FK5O27V10 in Pm by r2SCAN => shear modulus 19 GPa, Young's modulus 49 GPa
intermetallic Fe7Co2(01-11) in P-3m1 by r2SCAN => work function 3.89 eV
Be2O6SbSc in R-3 by r2SCAN => bulk modulus 196 GPa
AlAsBe2Se2 in Cmc2_1 by HSE06 => calculated least direct gap 3.43 eV, calculated band gap with spin-orbit coupling 3.05 eV, density 4.06 g/cm³, energy above competing phases 60 meV/atom